Calculated properties

delta′-dititanium nitride in I4₁/amd, under biaxial strain of +1.6% in the (001) plane, other dimensions fixed
functional: PET-MAD-S 1.6 (machine-learned potential)
strain-induced change in total energy: 9.091 meV per atom
average in-plane stress (σxx + σyy)/2 (tensile > 0): 6.957 GPa

Br4 P4 V5 in Cm, -1% equibiaxial strain in (001)
functional: MACE-MPA-0 (machine-learned potential)
strain-induced change in total energy: 0.768 meV per atom
average in-plane stress (σxx + σyy)/2 (tensile > 0): -0.609 GPa

Co6 Fe2 Ni1 Si3 in I4/mmm, +2% strain along the [100] axis, no transverse cell relaxation
functional: PBEsol
remark: doubtful
strain-induced change in total energy: 4.786 meV per atom

S1 Se1 W1, sheet, biaxial in-plane strain ε = -1%
functional: SCAN
strain-induced change in total energy: 3.426 meV per atom
mean in-plane 2D stress (positive = tensile): -1.807 N/m

Co7 Fe1 in P4/mmm, shear strain of +1.12% between the [110] and [001] directions
functional: EAM (force field)
strain-induced change in total energy: 0.430 meV per atom
shear stress: 1.106 GPa

GaAl in R-3m, -3% biaxial strain in the (0001) plane
functional: PBEsol
remark: doubtful: the k-mesh, or the interpolation on it, may be too coarse
strain-induced change in total energy: -0.415 meV per atom
average in-plane stress (σxx + σyy)/2 (tensile > 0): -1.044 GPa

Sc2InGaO6 in Cm, +2.4% biaxial strain in the (001) plane
functional: SevenNet-0+D3(BJ) (machine-learned potential)
strain-induced change in total energy: 8.012 meV per atom
average in-plane stress (σxx + σyy)/2 (tensile > 0): 4.425 GPa

C2 Si1 Ta1 in Pm, under biaxial strain of +2% in the (001) plane, other dimensions fixed
functional: LDA
remark: doubtful
strain-induced change in total energy: 13.74 meV per atom

As1 Cr1 Ni1 in P-62m, -0.75% axial strain in the [11-20] direction
functional: MACE-MPA-0 (machine-learned potential)
strain-induced change in total energy: 0.403 meV per atom
uniaxial stress (+ tensile, − compressive): -1.288 GPa

zinc selenide, under biaxial strain of +3.6% in the (001) plane, other dimensions fixed
functional: Stillinger-Weber (force field)
strain-induced change in total energy: 26.60 meV per atom
average in-plane stress (σxx + σyy)/2 (tensile > 0): 5.073 GPa

Br6 Cs2 In1 Sb1 in Fm-3m, -2% equibiaxial strain in (111)
functional: PET-OMat-S (machine-learned potential)
strain-induced change in total energy: 0.905 meV per atom
average in-plane stress (σxx + σyy)/2 (tensile > 0): -0.196 GPa

hafnium titanate in P-42₁m, -2.4% equibiaxial strain in (110)
functional: PET-OMat-S+D3(BJ) (machine-learned potential)
strain-induced change in total energy: 25.37 meV per atom
average in-plane stress (σxx + σyy)/2 (tensile > 0): -15.54 GPa

B2 Cr1 W1 in Amm2, -1.2% equibiaxial strain in (100)
functional: PET-OMat-S (machine-learned potential)
strain-induced change in total energy: 4.777 meV per atom
average in-plane stress (σxx + σyy)/2 (tensile > 0): -6.709 GPa

Co1 Ni1 O6 Ti2 in R3, +0.5% axial strain in the [0001] direction
functional: rigid-ion Morse (force field)
strain-induced change in total energy: 0.199 meV per atom
uniaxial stress (+ tensile, − compressive): 1.200 GPa

O6 Pb2 Sn1 Ti1 in Pmm2, shear strain of +2.25% between the [100] and [001] directions
functional: MACE-MPA-0 (machine-learned potential)
strain-induced change in total energy: -1.113 meV per atom
shear stress: 0.250 GPa

Ge9 Si1 in R3m, +2% axial strain in the [11-20] direction
functional: MACE-MPA-0 (machine-learned potential)
strain-induced change in total energy: 3.123 meV per atom
uniaxial stress (+ tensile, − compressive): 2.139 GPa

TiNiGeSi in Pmn21, +2.25% shear strain between [001] and [100]
functional: PET-OMAD-S (machine-learned potential)
strain-induced change in total energy: 0.754 meV per atom
shear stress: 0.885 GPa

cubic Ba₂BiTaO₆ in Fm-3m, +3% axial strain in the [111] direction
functional: PET-MAD-S 1.6 (machine-learned potential)
strain-induced change in total energy: 4.435 meV per atom
uniaxial stress (+ tensile, − compressive): 2.880 GPa

R-niobium(V) oxide in C2/m, +2% equibiaxial strain in (001)
functional: PBE
remark: doubtful
strain-induced change in total energy: 12.89 meV per atom

RuIrCu6Al8 in Cmmm, +0.5% uniaxial strain along [100]
functional: MACE-MPA-0 (machine-learned potential)
strain-induced change in total energy: 0.093 meV per atom
uniaxial stress (+ tensile, − compressive): 0.449 GPa

full-Heusler NbFe2Al in Fm-3m, -1.5% biaxial strain in the (001) plane
functional: PBEsol
strain-induced change in total energy: 8.732 meV per atom
average in-plane stress (σxx + σyy)/2 (tensile > 0): -7.139 GPa

Al4 C1 N3 Ti8 in P-3m1, -2% equibiaxial strain in (0001)
functional: CHGNet 0.3.0 (machine-learned potential)
strain-induced change in total energy: 7.134 meV per atom
average in-plane stress (σxx + σyy)/2 (tensile > 0): -4.811 GPa

SiGe7 in Cm, -1% biaxial strain in the (010) plane
functional: PET-OMAD-S (machine-learned potential)
strain-induced change in total energy: 2.072 meV per atom
average in-plane stress (σxx + σyy)/2 (tensile > 0): -1.477 GPa

H1 Se1 Y1 in P-6m2, -2.4% axial strain in the [11-20] direction
functional: LDA
strain-induced change in total energy: 5.179 meV per atom
uniaxial stress (+ tensile, − compressive): -4.420 GPa